gaseous Co2(CO)8 (name: dicobalt octacarbonyl) was studied in binary-encounter-Bethe (BEB) theory on Hartree-Fock orbitals with an ωB97M-V threshold (remark: not checked against measurements; its ionization threshold is unsure; Hartree-Fock's electronic state may differ from DFT's), where its 8 eV total electron ionisation (EI) cross-section equals 0.0613 Å², its 10 eV total electron ionisation (EI) cross-section equals 0.395 Å², its 12 eV total electron ionisation (EI) cross-section equals 0.811 Å², its 15 eV total electron ionisation (EI) cross-section equals 1.64 Å², its 20 eV total electron ionisation (EI) cross-section equals 4.19 Å² and its 30 eV total electron ionisation (EI) cross-section equals 11.7 Å².
Within binary-encounter-Bethe (BEB) theory on Hartree-Fock orbitals with an ωB97M-V threshold, gaseous Rh(allyl)(CO) (name: (allyl)(carbonyl)rhodium) (remark: not checked against measurements; Hartree-Fock's electronic state may differ from DFT's) is found to have a 8 eV total electron ionisation (EI) cross-section of 0.0832 Å², a 10 eV total electron ionisation (EI) cross-section of 0.508 Å², a 12 eV total electron ionisation (EI) cross-section of 1.45 Å², a 15 eV total electron ionisation (EI) cross-section of 3.10 Å², a 20 eV total electron ionisation (EI) cross-section of 6.16 Å² and a 30 eV total electron ionisation (EI) cross-section of 10.9 Å².
gaseous Ga(iPr) (name: isopropylgallium) was studied in binary-encounter-Bethe (BEB) theory on Hartree-Fock orbitals with an ωB97M-V threshold (remark: not checked against measurements), where its 8 eV total electron ionisation (EI) cross-section equals 0.202 Å², its 10 eV total electron ionisation (EI) cross-section equals 0.842 Å², its 12 eV total electron ionisation (EI) cross-section equals 1.39 Å², its 15 eV total electron ionisation (EI) cross-section equals 2.65 Å², its 20 eV total electron ionisation (EI) cross-section equals 5.25 Å² and its 30 eV total electron ionisation (EI) cross-section equals 8.77 Å².
gaseous ZnEt2(NHMe2) (name: (dimethylamine)diethylzinc) was studied in binary-encounter-Bethe (BEB) theory on Hartree-Fock orbitals with an ωB97M-V threshold (remark: not checked against measurements), where its 8 eV total electron ionisation (EI) cross-section equals 0.0131 Å², its 10 eV total electron ionisation (EI) cross-section equals 0.516 Å², its 12 eV total electron ionisation (EI) cross-section equals 1.19 Å², its 15 eV total electron ionisation (EI) cross-section equals 3.09 Å², its 20 eV total electron ionisation (EI) cross-section equals 7.78 Å² and its 30 eV total electron ionisation (EI) cross-section equals 14.9 Å².